When a neutral La vacancy in MgLa2Pd3As4 (P-4m2) (40-atom cell) is calculated with r2SCAN+SOC, the density of states within about 0.4 eV of the Fermi energy is 0.347 states/eV per atom.